Within scattering in proportion to the density of states in r²SCAN, rhombohedral dysprosium gallium germanide (DyGa₃Ge₃) [R3] (temperature: 300) is found to have a Seebeck coefficient without doping at 300 K, with scattering in proportion to the density of states of 68 μV/K.